Computed values

We ran PBE0-D3(BJ) on the gas-phase reaction Ti(C5Me5)(OMe)3 + NH3 → Ti(NH2)(OMe)3 + C5Me5H (remark: not checked against measurements) and found that its ΔH_rxn at 298 K is 73.8 kJ/mol and its reaction entropy ΔSr (298 K, 1 bar) is 61 J/(mol K).
We ran r2SCAN+rVV10//PBE0-D3(BJ) on the gas-phase reaction AlH(CH3)Cl → AlH(CH3) + Cl (remark: not checked against measurements) and found that its ΔrH(298 K) is 500.8 kJ/mol.
When the gas-phase reaction BH2(OSiMe3) → BH + SiMe3(OH) is calculated with ωB97M-V//PBE0-D3(BJ) (remark: not checked against measurements), the ΔH_rxn at 298 K is 492.4 kJ/mol, the reaction Gibbs energy, ΔrG, at T = 298 K and p = 1 bar is 450 kJ/mol, the reaction Gibbs energy, ΔrG, at T = 500 K and p = 1 bar is 419 kJ/mol and the reaction Gibbs energy, ΔrG, at T = 700 K and p = 1 bar is 389 kJ/mol.
We ran ωB97M-V//PBE0-D3(BJ) on the gas-phase reaction AsH2(OiPr) → AsH2(OH) + propene (remark: not checked against measurements) and found that its ΔH_rxn at 298 K is 68.6 kJ/mol, its reaction Gibbs energy, ΔrG, at T = 298 K and p = 1 bar is 18 kJ/mol, its reaction Gibbs energy, ΔrG, at T = 500 K and p = 1 bar is -17 kJ/mol and its reaction Gibbs energy, ΔrG, at T = 700 K and p = 1 bar is -51 kJ/mol.
When the gas-phase protolysis NbCl5 + CH3OH → Nb(CH3O)Cl4 + HCl is calculated with r2SCAN-D4//ωB97X-D3(BJ) (remark: the same calculation in ωB97M-V missed its lab check on transition metals' reaction enthalpies), the ΔrH(298 K) is -38.7 kJ/mol.
When the gas-phase reaction SiCl(CH3)3 → C2H6 + SiClCH3 is calculated with RPBE//PBE0-D3(BJ) (remark: not checked against measurements), the ΔrH(298 K) is 209.2 kJ/mol.
We ran r2SCAN+rVV10//PBE0-D3(BJ) on the gas-phase reaction BH2I → BH2 + I (remark: not checked against measurements) and found that its ΔrH(298 K) is 351.7 kJ/mol.
We ran PBE0-D3(BJ) on the gas-phase reaction NbH5 + H2O → NbH4(OH) + H2 (remark: not checked against measurements) and found that its ΔH_rxn at 298 K is -185.6 kJ/mol and its reaction entropy ΔSr (298 K, 1 bar) is -35 J/(mol K).